reaction RhCp(CO)2* → Rh(cyclo[CCHCHCHCH])(CO)2* + H* on Rh(111) precovered with 5.1 H per nm², 1.57 nm² cell by harmonic transition-state theory on RPBE//rev-vdW-DF2 (remark: may be too fast, as any rise to the separated fragments isn't counted) → log10(k1/s⁻¹), forward step, T = 200 °C 1.2, log10(k1/s⁻¹), forward step, T = 300 °C 3.1, log10(k1/s⁻¹), forward step, T = 400 °C 4.5, log₁₀ of the reaction probability per gas-surface collision at 300 °C, without blocking by the layer -3.9
bare (110)-oriented tungsten surface, surface W atom (bonded to 10 W, and to As of the adsorbate; 0.1 Å above the adsorbate-free surface's top heavy atom) beside reacted AsH3 (split into As (on W) and 3 × H (on W)), coverage 0.88 per nm² by r²SCAN ΔSCF on r²SCAN+rVV10 geometries (remark: its lab check passed, but had no case like this; other products may be lower) → W 4f7/2 core-level binding energy relative to EF (calibrated against one experimental peak) 31.26 eV, ΔBE(W 4f7/2) vs. the substrate peak -0.13 eV, initial-state part of BE(W 4f7/2) − BE(substrate W 4f7/2) 0.04 eV, core-hole screening contribution to the W 4f7/2 BE shift relative to the substrate signal -0.17 eV
MoP [#187] by r²SCAN → average Bader charge of Mo 0.76 e, average Bader charge of P -0.76 e
Al(CH3CH(CH2)CH3)3 adsorbed on Al/Ir-terminated IrAl(110) by detailed balance with unit sticking on r²SCAN+rVV10//rev-vdW-DF2 (remark: the same calculation in rev-vdW-DF2 missed its lab check on binding energies) → log10(k_des/s⁻¹) at 200 °C -3.6, log10(k_des/s⁻¹) at 300 °C 0.5, log10(k_des/s⁻¹) at 400 °C 3.3
amorphous SiO2 functionalized with Si-CH3 at 4.1 groups per nm², etch step (*O)2Si(CH3)2 + HCl(g) → (*O)SiCl(CH3)2 + *OH (HCl breaking the Si-O back bond), at the Si that starts bonded to O at 1.64, O at 1.65, C at 1.84 and C at 1.85 Å, whose 1.65 Å bond breaks, 1.45 nm² cell by RPBE//r²SCAN+rVV10 (remark: not checked against measurements; one patch of a glass that a learned potential made; one site of one small amorphous model) → pre-reaction adsorption energy (negative = favorable) -0.04 eV, relative energy of the product at the best site found (separated reactants as zero) -1.13 eV
dissociation of MnOBr2 into MnBr2 and O in the gas phase by PBE0-D3(BJ)//ωB97X-D3(BJ) (remark: not checked against measurements) → BDE at 0 K 2.29 eV
amorphous InGaO_x (In/Ga = 2/1), O atom (bonded to 1 In and 2 Ga; 1.53 Å from the defect) at an O vacancy holding one H (charge +1; as H on metal; the missing O was bonded to 1 In and 2 Ga; nearest metals Ga at 2.1 Å, Ga at 2.5 Å, In at 3.1 Å, Ga at 3.2 Å and Ga at 3.6 Å) by r²SCAN (remark: not checked against measurements; a learned potential made the glass; without the cell's charged background, about 0.2 eV higher per unit of positive charge; with the core hole its sign may differ) → initial-state O 1s core-level shift (CLS) from the mean O binding energy in the defect-free film 0.17 eV, initial-state chemical shift of the O 1s XPS binding energy from the same atom's defect-free value 0.64 eV
pristine surface of amorphous InGaZnO4, P atom (bonded to 3 H, and to Zn of the surface) of intact adsorbed PH3, coverage 0.86 per nm² by HSE06 ΔSCF on r²SCAN+rVV10 geometries (remark: not checked against measurements; one small patch, and a learned potential made the glass) → P 2p3/2 BE shift from P with 3 bonded H neighbors in PH3 vapor 1.01 eV
Al(Me-amd)Cl2 on RhAl(110) terminated by both Al and Rh, Me-amd: N,N'-dimethylacetamidinate by RPBE//rev-vdW-DF2 (remark: the same calculation in rev-vdW-DF2 missed its lab check) → E_ads (negative if bound) 0.09 eV, formation energy (reference states: Al(s), CH4(g), NH3(g), HCl(g), H2(g)) 2.09 eV
polar orthorhombic (Pca21) ZrO2 with Gd on 6.25% of the cation sites and compensating vacancies on 1.56% of the O sites, (001) film at +2% biaxial strain, one quasi-random Zr30Gd2O63 cell, uniform polarization reversal with oxygen crossing the cation planes, through Pbcm by r²SCAN+rVV10 → average anion displacement relative to the cations 0.758 Å, effective anion charge averaged over the switching path -2.06 e
gaseous Bi(OH)2, name: dihydroxobismuth by ωB97M-V//ωB97X-D3(BJ) → Bi 6p AO contribution to the excess-electron MO (optimized anion) 94 %, r.m.s. radius of the attached electron's orbital in the geometry-optimised anion 2.0 Å
the aqueous cleavage of the Si-Ge bond of Si(GeH3)(OH)2-GeH3 (a cluster model of SiGe) by NH2O⁻, 3 further explicit waters, etchant at 1 mol/L, associative path by B3LYP-D4/C-PCM (remark: this method missed its lab check; ωB97M-V's barriers for Ge and SiGe are far above those from measured etch rates) → G(top) − G(bottom) at 25 °C for the two points that set the ωB97M-V barrier 53.4 kJ/mol
native oxide of tungsten, modeled as amorphous WO3 with 4.1 OH per nm², reaction C4H9S* + H2O → BuSH + OH* at a full inhibitor layer of butanethiol (bound by BuSH + OH* → C4H9S* + H2O; 4.1 per nm²), 1.46 nm² cell, gas at 10 Pa by transition-state theory on rev-vdW-DF2//r²SCAN+rVV10 (remark: r2SCAN+rVV10 missed its lab check on layers' densities and losses; an approximate top, which may be no true saddle; one patch of a glass that a learned potential made; the loss may only thin the layer; with estimated vibrations) → base-10 logarithm of the per-site net rate in s⁻¹ at 150 °C, assuming no competing reactions -9.8, base-10 logarithm of the per-site net rate in s⁻¹ at 250 °C, assuming no competing reactions -7.3, base-10 logarithm of the per-site net rate in s⁻¹ at 350 °C, assuming no competing reactions -5.6, base-10 logarithm of the per-site net rate in s⁻¹ at 450 °C, assuming no competing reactions -4.3
isolated neutral Ne–Tl atom pair, lowest electronic state found, spin-unrestricted by scalar-relativistic r²SCAN → ⟨S²⟩ at 0.6 Å 0.75, ⟨S²⟩ at 0.7 Å 0.76, ⟨S²⟩ at 0.8 Å 0.76, ⟨S²⟩ at 0.9 Å 3.76, ⟨S²⟩ at 1 Å 3.76, ⟨S²⟩ at 1.1 Å 3.76
Na2CdSn [#194], r2SCAN structure by r²SCAN (remark: its Fermi surface is small, so slight doping could change this greatly) → mean Fermi velocity vF 3.84 ×10⁵ m/s
isolated neutral Rh–Ag atom pair, lowest electronic state found, relative to the separate atoms by scalar-relativistic Hartree-Fock (remark: not checked against measurements) → interaction potential at an internuclear distance of 1.4 Å 41.98 eV, interaction potential at an internuclear distance of 1.5 Å 28.32 eV, interaction potential at an internuclear distance of 1.6 Å 19.31 eV, interaction potential at an internuclear distance of 1.8 Å 8.540 eV, interaction potential at an internuclear distance of 2 Å 3.381 eV, interaction potential at an internuclear distance of 2.2 Å 1.072 eV
wurtzite AlN [P63mc], Si on N's site, charge +1, spin 1, about Cs symmetry, nucleus: Al with 4 N at 1.86 to 2.27 Å and 1 Si at 2.41 Å, 2.41 Å from the atom with the most spin by HSE06 (remark: the isotropic part lacks core polarization) → ²⁷Al isotropic hyperfine coupling constant -7.29 MHz, axial hyperfine coupling constant b of ²⁷Al with A∥ = a + 2b 7.09 MHz
loss of I⁻ from MoO2ClI on gas-phase electron attachment to leave neutral MoO2Cl by ωB97M-V//ωB97X-D3(BJ) (remark: not checked against measurements) → thermodynamic threshold energy at 0 K -0.28 eV
a 4-atom Mo cluster on Pt(111), unreacted with the surface by RPBE (remark: the same calculation in r2SCAN+rVV10 missed its lab check) → energy of the heaped or upright form less the flat-lying form 1.13 eV
amorphous oxide with a metal composition of In:Ga:Zn = 1:3:6, Zn atom (bonded to 4 O; 2.54 Å from the defect) at an O vacancy (charge +2; the missing O was bonded to 1 Ga and 3 Zn; nearest metals Zn at 2.1 Å, Ga at 2.3 Å, Zn at 2.5 Å, Zn at 2.6 Å and Zn at 3.1 Å) by LAK on r²SCAN geometries (remark: such values missed their lab check; a learned potential made the glass; includes a lasting rearrangement of the glass) → ⁶⁷Zn C_Q 32.1 MHz
bare Ru(0001), reaction SiCl4 → SiCl3* + Cl* (dissociative adsorption), 1.01 nm² cell by r²SCAN+rVV10 → TS bond length of the Si–Cl bond that is cleaved 2.08 Å, lower bound on the size of the imaginary frequency along the reaction coordinate at the TS 148 1/cm
β-Si3N4 [#176], substitutional cadmium on the silicon site (Cd_Si), in its lowest form at each charge by r²SCAN (remark: not checked against measurements) → lowest principal elastic dipole moment at charge -2 and EF = Ev (positive sign: defect expands the lattice) 19.7 eV, intermediate principal value of the elastic dipole tensor (positive = expansive) for charge state -2, Fermi level at the VBM 28.6 eV, highest elastic dipole principal value for the defect with charge -2, Fermi level at the top of the valence band (expansion positive) 29.2 eV
adsorbed SiO on the Ni-terminated (100) surface of δ-Ni2Si (axis convention b < a < c) by rev-vdW-DF2 (remark: this method missed its lab check on binding energies) → ΔG of adsorption at 200 °C and a pressure of 10 Pa, harmonic adsorbate model -1.24 eV, ΔG of adsorption at 300 °C and a pressure of 10 Pa, harmonic adsorbate model -0.99 eV, ΔG of adsorption at 400 °C and a pressure of 10 Pa, harmonic adsorbate model -0.75 eV
RuAl [#221], in compression along [111], other stresses relaxed by r²SCAN → stored elastic energy at 0.8% strain in compression 0.9 meV atom⁻¹, stored elastic energy at 2% strain in compression 6.0 meV atom⁻¹, stored elastic energy at 4% strain in compression 25.7 meV atom⁻¹, stored elastic energy at 6% strain in compression 62.2 meV atom⁻¹, stored elastic energy at 8% strain in compression 119.2 meV atom⁻¹, stored elastic energy at 10% strain in compression 200.3 meV atom⁻¹